Calculated properties

## wurtzite-structure ZnO with 12.5% cation-site occupancy by lanthanum and 6.25% charge-compensating metal-site vacancies, stress-free, Zn39La6O48 SQS supercell, one configuration
DFT-PBEsol results
remark: not checked against measurements
lattice constant a: 3.291 Å
lattice constant c: 5.273 Å

## gaseous SnCl3(NH2), name: amidotrichlorotin
ωB97X-D3(BJ) results
largest Cl-Sn-N angle: 115 degrees

## polar orthorhombic (Pca21) ZrO2 with Ba on 3.12% of the cation sites and compensating vacancies on 1.56% of the O sites, fully relaxed, one Zr31BaO63 special quasirandom structure (SQS), single-domain, x_1 along the long axis and x_3 along P, with P referenced to fluorite
DFT-HSE06 results
remark: not checked against measurements
elastic constant C11: 329 GPa
elastic constant C22: 366 GPa
elastic constant C33: 371 GPa
elastic constant C23: 120 GPa
elastic constant C13: 94 GPa
elastic constant C12: 122 GPa

## isolated neutral In–Lu diatomic system, lowest electronic state found, relative to the separated-atom limit
scalar-relativistic MP2 results
remark: not checked against measurements
interaction energy (1 Å apart): 254.8 eV
interaction energy (1.1 Å apart): 164.9 eV
interaction energy (1.2 Å apart): 108.7 eV
interaction energy (1.3 Å apart): 72.63 eV
interaction energy (1.4 Å apart): 48.87 eV
interaction energy (1.5 Å apart): 32.98 eV